Calculated properties

Mn3(NH3)Se3 [P21/m] was studied in r2SCAN+rVV10, where its net moment equals 0.00 μB per atom. K2CuCl2F2 [Cmce] was studied in r2SCAN+rVV10, where its volume equals 19.4 Å³ per atom. Cs3InCl6 [P2_1/c] was studied in r2SCAN+rVV10, where its net moment equals 0.00 μB per atom. KLi2PS4 [I-42m] was studied in HSE06 hybrid DFT, where its net moment equals 0.00 μB per atom. In experiments on CrO2 (P42/mnm), the formation enthalpy is -596.6 kJ/mol (298 K). Within r2SCAN+U, CrO2 [Pnma] is found to have an energy of formation of -2.00 eV per atom. YAlF6 [R-3] was studied in HSE06 hybrid DFT, where its computed band gap equals 9.87 eV. Within HSE06 hybrid DFT, Ag7ZrF15 [Cm] is found to have a net moment of 0.00 μB per atom. TlCr(SO4)2 [P-3m1] was studied in r2SCAN meta-GGA, where its energy of formation equals -1.61 eV per atom.